HfO2(001) (monoclinic, hydroxylated, bridging OH at 7.6 nm⁻²), F atom (bonded to Hf of the surface; accepting an H bond from O) of reacted XeF2 (split into Xe (with no bond to the surface) and 2 × F (on Hf)), adsorbate coverage of 0.95 per nm² / r2SCAN on r2SCAN+rVV10 geometries (remark: other products may be lower) / ground-state q_Bader(F) -0.76 e / final-state Bader charge of F, including the core-hole charge -0.01 e / Bader electron gain ΔN of the adsorbate in response to core ionization (overestimates the transferred charge) 0.24